Computed values

Calculations on orthorhombic Al3BP3Sb (space group Pmm2) with LDA yield a volume of 19.4 Å³/atom. Calculations on hexagonal Zn2InN (space group P63/mmc) with r²SCAN+D3(BJ) yield a volume of 15.0 Å³/atom. With vdW-DF3-opt2, we obtain for Sc3GaSi2 (space group Immm) a volume of 18.4 Å³/atom. Calculations on monoclinic In2TeS4 (space group C2/m) with r²SCAN+D3(BJ) yield a volume of 26.0 Å³/atom.